DFT results

Formula & Symmetry & Case & Theory & Remark & Calculated band gap [eV] & measured \\
\hline
CuAu-ordered Al$_{0.5}$Ga$_{0.5}$N & P$\bar{4}$m2 & - & MS2 & - & 3.0 & - \\
zinc-blende ZnS & F-43m & +2.4% uniaxial strain along [111] & HSE & - & 3.0 & unstrained ZnS (β, zincblende, F-43m): band gap 3.84 eV \\
3C-SiC & - & - & GW (G0W0 from PBE) & - & 2.2 & band gap 2.39 eV (3C, 298 K) \\
ordered Ge$_{0.5}$Si$_{0.5}$O$_{2}$ & F$\bar{4}$3m & - & SCAN & - & 4.8 & - \\
In4Ga2P3Sb3 & Cm & - & GGA-PBEsol & - & 0.0 & - \\
Zn$_{4}$S$_{2}$SeTe & P3m1 & P3m1 order with 20% unlike pairs & LDA & doubtful: the gap is so narrow that the bands may be crossed or inverted & 0.1 & - \\
PtIrSi$_{2}$ & P2$_{1}$/m & - & LDA & - & 0.0 & - \\
Bi$_{2}$ScLiO$_{7}$ & C2 & - & GW (G0W0 from PBEsol) & - & 1.6 & - \\
B$_{12}$PbSn & P4/mmm & - & PW91 & - & 0.8 & - \\
ordered Sn$_{0.5}$Ge$_{0.5}$Se & - & sheet, +1% biaxial strain in its plane & HSE & - & 1.4 & - \\
Sn3GeTe4 & R3m & -1.2% uniaxial strain along [11-20] & revPBE & doubtful: the gap is so narrow that the bands may be crossed or inverted & 0.1 & - \\
NiCo$_{3}$Si$_{8}$ & Cmmm & -4.5% biaxial strain in the (001) plane, other dimensions held & GGA-PBEsol & - & 0.0 & - \\